Computed values

We ran r²SCAN+SOC on hexagonal KZnSb(11-20) in P-6m2, #187 (film thickness 4.5 Å) and found that its surface energy is 0.45 J/m².

We ran r2SCAN on monoclinic Bi5As3Se12 in Pm, #6 (remark: doubtful: it relaxed to a cell whose proportions differ from the given one's by over 8%) and found that its hole mass (harmonic mean over directions) is 0.670 m_e and its energy of mixing from Bi2Se3 and As2Se3 in the Pnma structure is 28.25 meV/atom.

We ran PBEsol on the neutral Al vacancy (site 1 of 2) in orthorhombic Al4GeSiO10 in Amm2, #38 (48-site supercell, all Δμ = 0 relative to the elemental phases) (remark: doubtful) and found that its formation energy is 12.45 eV.

When Cd substituting for Ga (site 2 of 3) in Zr2RuGa8 in P4/mmm (1 in 32) is calculated with PBEsol, the density of states within about 0.4 eV of the Fermi level is 0.364 states/eV per atom.